DFT results

With SevenNet-0 (machine-learned potential), we obtain for HfZrMo4O16 (C2) (at 10 GPa) a volume of 12.3 Å³ per atom.